| formula | symmetry | case | functional | remark | highest Γ-point phonon frequency [cm⁻¹] |
|---|---|---|---|---|---|
| ErPdBi | F-43m | - | DFT-HSE06 | without LO-TO splitting | 140 |
| Ge2SSe2Te | P3m1 | - | r²SCAN+rVV10 | without LO-TO splitting | 349 |
| hcp cadmium metal | - | - | SOGGA | without LO-TO splitting | 104 |
| B2 TiRu | Pm-3m | +6.75% shear strain between [001] and [110] | optB86b-vdW | without LO-TO splitting | 248 |